Calculated properties

compound, symmetry, case, theory, heat of solution of Se on C's site [eV], heat of solution of Se on C's site at saturation [eV], change of volume by one atom of Se on C's site [Å³]
V12Al3C8, No. 193, dilute Se solute, PBEsol, 2.65, 4.00, 13.8